DFT results

| compound | space group | functional | result |
|---|---|---|---|
| CsCu2IBrCl | P21/m | r²SCAN+rVV10 | shortest Cu–Cl bond length 2.32 angstrom; shortest Cu–Br bond length 2.50 angstrom; shortest Cu–I bond length 2.64 angstrom; shortest Cs–Cl bond length 3.55 angstrom |
| YTh3O8 | C2/m | r2SCAN meta-GGA | hole eff. mass (b direction) 2.1 m_e; valence-band hole effective mass at an angle of 5° to the reciprocal axis a* 3.2 m_e; effective hole mass along a direction tilted 5° from the c axis 4.6 m_e |
| In5As3S3 | Pmm2 | r²SCAN+rVV10 | effective mass of holes in the a direction 0.11 m_e; hole effective mass along the c axis 0.74 m_e |
| KAuHfTe3 | P21/m | r²SCAN+rVV10 | shortest Au–Te bond length 2.71 angstrom; shortest Hf–Te bond length 2.82 angstrom; shortest K–Te bond length 3.47 angstrom |